Formula	Case	Theory	Remark	Molecular adsorption energy (negative if bound) [eV]
bare tungsten(110)	HfCl4 adsorbed on a full inhibitor layer of N,N-dimethylaniline (bound by PhNMe2 → C8H10N* + ½ H2; 2.0 per nm²), simulation cell cross-section 1.48 nm²	rev-vdW-DF2//r²SCAN+rVV10	not checked against measurements	-0.86
amorphous SiO$_2$ surface with an OH density of 4.1 nm⁻²	dimethylbis(methylcyclopentadienyl)hafnium adsorbed on a full inhibitor layer of acetic acid (bound by AcOH + OH* → C2H3O2* + H2O; 3.4 per nm²), less one molecule per cell,, simulation cell cross-section 1.45 nm²	optB88-vdW//r²SCAN+rVV10	not checked against measurements; one patch of a glass that a learned potential made; the slab has a lower form	-1.03
amorphous Si3N4 with 4.3 NH2 and 4.3 NH per nm²	tetrakis(dimethylamido)hafnium adsorbed on a full inhibitor layer of pivalic acid (bound by tBuCOOH + NH2* → C5H9O2* + NH3; 3.4 per nm²), less one molecule per cell,, 1.16 nm² cell	HSE06-D3(BJ)//r²SCAN+rVV10	not checked against measurements; one patch of a glass that a learned potential made; the slab has a lower form	-0.83
bare ruthenium(0001)	tetrakis(tert-butoxo)hafnium adsorbed on a full inhibitor layer of butanal (bound by butanal → C4H7O* + ½ H2; 3.8 per nm²), simulation cell cross-section 1.57 nm²	optB88-vdW//r²SCAN+rVV10	not checked against measurements	-1.38
bare copper(111)	MoO2Cl2 adsorbed on a full inhibitor layer of ethanol (bound by EtOH → C2H5O* + ½ H2; 4.7 per nm²), simulation cell cross-section 1.48 nm²	r²SCAN+rVV10	not checked against measurements; the inhibitors move aside, over an unknown barrier	-2.03
bare TiN(100) surface	tricarbonyl(trimethylenemethane)ruthenium adsorbed on a full inhibitor layer of butylphosphonic acid (bound by BuPO3H2 → PC4H10O3* + ½ H2; 5.6 per nm²), less one molecule per cell,, simulation cell cross-section 1.78 nm²	r²SCAN+rVV10	not checked against measurements	-0.54
amorphous Al$_2$O$_3$ surface with an OH density of 7.2 nm⁻²	tetrakis(dimethylamido)hafnium adsorbed on a full inhibitor layer of butylphosphonic acid (bound by BuPO3H2 + OH* → PC4H10O3* + H2O; 5.4 per nm²), simulation cell cross-section 1.11 nm²	rev-vdW-DF2//r²SCAN+rVV10	not checked against measurements; one patch of a glass that a learned potential made; the reference layer relaxed to a lower form; the slab has a lower form	-0.59
MoF$_6$-treated amorphous HfO$_2$ (6.7 OH/nm², bearing MoF$_5$* and F*, with one O transferred from the surface to Mo in the optimized geometry)	H2 adsorbed, simulation cell cross-section 1.19 nm²	optB88-vdW//r²SCAN+rVV10	not checked against measurements; one patch of a glass that a learned potential made; the precursor's own reaction is doubtful	-0.09